Computed values

MgCu9Sn2 (space group C2/m), neutral copper-on-tin antisite defect (Cu_Sn), 36-atom cell / GGA-PBEsol / density of electronic states g(E) within roughly 0.4 eV on either side of the Fermi level: 0.371 states/eV per atom
LaSnBi2 (space group P4/mmm), neutral helium interstitial (He_i), 32-atom cell / MVS / density of electronic states g(E) within roughly 0.4 eV on either side of the Fermi level: 0.552 states/eV per atom
HfNiSi2 (space group P4/nmm), Fe substituting for Ni, 1 in 8 / r²SCAN / density of electronic states g(E) within roughly 0.4 eV on either side of the Fermi level: 0.536 states/eV per atom
Sn4Sb2TeSe (space group Fmm2), neutral antimony vacancy (V_Sb), 32-atom cell / GGA-PBEsol / density of electronic states g(E) within roughly 0.4 eV on either side of the Fermi level: 0.401 states/eV per atom
TaMo3Se8 (space group Pm), iron substitutional on molybdenum (Fe_Mo) (site 3 of 3), 1 in 6 / r²SCAN / density of electronic states g(E) within roughly 0.4 eV on either side of the Fermi level: 0.144 states/eV per atom
CuRhGe (space group P-62m) / rMS-RPBEl / density of electronic states g(E) within roughly 0.4 eV on either side of the Fermi level: 0.261 states/eV per atom
ZrNbCu2Si4 (space group P4mm) / r²SCAN / density of electronic states g(E) within roughly 0.4 eV on either side of the Fermi level: 0.203 states/eV per atom
full-Heusler HfNi2Sn (space group Fm-3m) / r²SCAN / density of electronic states g(E) within roughly 0.4 eV on either side of the Fermi level: 0.523 states/eV per atom
Ta4TiC5 (space group R-3m), vanadium substitutional on tantalum (site 2 of 2), 1 in 16 / HSE03 / density of electronic states g(E) within roughly 0.4 eV on either side of the Fermi level: 0.274 states/eV per atom
NbMoWPt2Si6 (space group Cm) / OFR2 / density of electronic states g(E) within roughly 0.4 eV on either side of the Fermi level: 0.464 states/eV per atom
Pd2Ni2SnGe (space group P-1) / r²SCAN / density of electronic states g(E) within roughly 0.4 eV on either side of the Fermi level: 0.268 states/eV per atom / energy relative to the composition-weighted average of PdNiSn and PdNiGe in their P21/m forms: 35.57 meV atom⁻¹
Mg2YGa4 (space group C2/c) / LDA / density of electronic states g(E) within roughly 0.4 eV on either side of the Fermi level: 0.409 states/eV per atom
La5In3 (space group C2/c), neutral lanthanum-on-indium antisite defect (La_In) (next to 2 In and 8 La), 32-atom cell / optPBE-vdW / density of electronic states g(E) within roughly 0.4 eV on either side of the Fermi level: 1.245 states/eV per atom
Mn3PtNi4 (space group Cmmm), Ag substituting for Pt, 1 in 4 / GGA-PBEsol / density of electronic states g(E) within roughly 0.4 eV on either side of the Fermi level: 0.976 states/eV per atom / spin polarisation in the vicinity of the Fermi level: 29.42 % / total magnetic moment per cell: 49.86 μB / maximum site-projected spin moment: 3.442 μB
TiIrCuAl (space group F-43m), cobalt substitutional on iridium (Co_Ir), 1 in 8 / vdW-DF3-opt1 / density of electronic states g(E) within roughly 0.4 eV on either side of the Fermi level: 0.660 states/eV per atom
MgLa2Cu3Zn4 (space group P-4m2), neutral zinc vacancy (V_Zn) (site 2 of 3), 40-atom cell / r2SCAN+SOC / density of electronic states g(E) within roughly 0.4 eV on either side of the Fermi level: 0.675 states/eV per atom
MgSc4In3 (space group Pmma), tantalum substitutional on scandium (Ta_Sc) (site 2 of 2), 1 in 16 / rMS-RPBEl / density of electronic states g(E) within roughly 0.4 eV on either side of the Fermi level: 0.786 states/eV per atom
IrAl3 (space group P6_3/mmc), gallium substitutional on aluminum (Ga_Al) (11-fold site), 16.7% Ga / MS-B86bl / density of electronic states g(E) within roughly 0.4 eV on either side of the Fermi level: 0.247 states/eV per atom
Ti3Nb2Al2 (space group R-3m) / HSE / density of electronic states g(E) within roughly 0.4 eV on either side of the Fermi level: 0.787 states/eV per atom
Ti4CuGaN2 (space group P-6m2), cobalt substitutional on copper (Co_Cu), 1 in 4 / HSE / density of electronic states g(E) within roughly 0.4 eV on either side of the Fermi level: 0.358 states/eV per atom
TiIrSi (space group Pnma) / mBEEF (remark: doubtful: the average over energy may be far from the value at the Fermi level itself, and can even change the other way) / density of electronic states g(E) within roughly 0.4 eV on either side of the Fermi level: 0.619 states/eV per atom
Pt2NiAl3 (space group P-4m2) / BEEF-vdW / density of electronic states g(E) within roughly 0.4 eV on either side of the Fermi level: 0.500 states/eV per atom
WPt14Pd (space group P4/mmm), neutral Pt vacancy (site 4 of 5), 32-atom cell / HSE / density of electronic states g(E) within roughly 0.4 eV on either side of the Fermi level: 0.830 states/eV per atom
Sc3Si2 (space group P4/mbm), arsenic substitutional on silicon (As_Si), 1 in 12 / GGA-PBEsol / density of electronic states g(E) within roughly 0.4 eV on either side of the Fermi level: 0.906 states/eV per atom